PBEsol+U run on FePI [Pmn21] finished: CBM effective mass = 1.24 m0